Calculated properties

When Sc₄PCl₆ (Pbam, no. 55) is calculated with r2SCAN+rVV10, the distance between the nearest scandium and phosphorus atoms is 2.46 Å and the distance between the nearest scandium and chlorine atoms is 2.58 Å. We ran r²SCAN on YZr2Cu9 (R-3m) and found that its mean Bader basin volume V_Bader of Y is 15.0 Å^3, its mean Bader basin volume V_Bader of Zr is 15.7 Å^3 and its mean Bader basin volume V_Bader of Cu is 14.5 Å^3.